LAK on r²SCAN+rVV10 geometries predicts that WS2 (2H polytype, P63/mmc) containing 3.7×10²⁰ Se atoms per cm³ on 1% of its S lattice sites (bulk layered material, ordered neutral dopants, lattice constants fixed at pristine r2SCAN+rVV10 values, SOC neglected) (remark: not checked against measurements) has an energy of the conduction valley at 0.25 along K→H above the CBM, undoped host of 0.163 eV and a variation with doping of Ec − E_CBM for the valley at 0.25 of the way from K to H of 0.009 eV.